We ran PBEsol, with HSE06's band energies on chalcopyrite magnesium germanium diphosphide (carriers: holes) and found that its acoustic-phonon contribution to the hole resistivity, to the nearest 5% is 10 % and its HSE06 valence-band density-of-states mass is 0.44 mₑ. When defect chalcopyrite zinc aluminum telluride (carriers: holes) is calculated with PBEsol, with HSE06's band energies, the acoustic-phonon contribution to the hole resistivity, to the nearest 5% is 10 % and the HSE06 valence-band density-of-states mass is 0.79 mₑ.